Computed values

At the r²SCAN level, silicon hopping between interstitial positions in monoclinic ZrO2 (path: the lowest for long-range travel within one plane, charge +4) (remark: not checked against measurements) shows a migration barrier of 2.24 eV, a migration volume (positive if pressure raises the barrier) of -7.7 Å³, a slope of the migration barrier with tensile biaxial strain in the (001) plane of -77 meV/% and a slope of the migration barrier with tensile strain under uniaxial stress along [100] of 158 meV/%. At the HSE level, Al_Hf defect in a free-standing 1T-HfS2 monolayer (remark: depends on the cell's size; a lower bound, as the guest's own compounds aren't counted; not checked against measurements) shows a formation energy when neutral (Hf-rich, with Al from fcc Al) of 3.89 eV and a formation energy when neutral (S-rich, with Al from fcc Al) of -1.43 eV. According to GGA-PBEsol, As_Al in α-Al2O3 [R-3c, No. 167] (neutral) has an on-site force constant of As (softest direction) of 16.3 eV/Å², an on-site force constant of As (intermediate direction) of 18.9 eV/Å² and an on-site force constant of As (stiffest direction) of 18.9 eV/Å². According to HSE06-D3(BJ)//r²SCAN+rVV10, the reaction BH3(g) → BH2* + H* (dissociative adsorption; BH2 goes to the Sb atom and H to the Si atom) at the two atoms of one dimer (bare Si and bare Sb) on adsorbate-free Si(001)-(2×1) (2.36 nm² cell) (remark: r2SCAN+rVV10 missed its lab check on barriers; a higher saddle may lie on the way; other bonds change too) has a reverse barrier of 0.90 eV. According to GGA-PBEsol, 4 atomic planes of cubic (rock-salt) TiC(001) sandwiched between two fcc Rh(111) electrodes (listed from the bottom up, matched at 15:10:15 surface cells, strained by up to 1.4%, each crystal's close-packed rows turned from the last one's by 4° then 4°, the two leads twinned) (remark: the same calculation in r2SCAN missed its lab check; an idealized interface) has a work of adhesion (between the TiC and the upper Rh) of 3.29 J/m². At the ωB97M-V/C-PCM//B3LYP-D4 level, the aqueous oxidation of the Si-Si bond of SiH2(OH)-SiH3 (a cluster model of silicon) by peracetic acid (3 further explicit waters, etchant at 1 mol/L, multistep oxidation) (remark: this method missed its lab check; in ωB97M-V/SMD it lies below a neighboring minimum, so is no barrier from that side) shows a Gibbs energy of the first transition state relative to the separated reactants (Si-O forms and 2 H transfers, 25 °C) of 77.2 kJ/mol. According to r²SCAN, an In atom (bonded to 7 O at 2.07 to 2.46 Å) in amorphous In-Ga mixed oxide with a molar In-to-Ga ratio of 2:1 (defect-free, quenched sample 2) (remark: such values missed their lab check, which had only other elements; a learned potential made the glass) has a quadrupole coupling C_Q of ¹¹⁵In of -289 MHz and a field-gradient asymmetry η of 0.36. According to HSE, P_i in 2H-MoSe2 has a distance from the P atom to its nearest neighbour, Se (charge 0) of 2.09 Å and a distance from the P atom to its nearest neighbour, Se (charge -1) of 2.05 Å.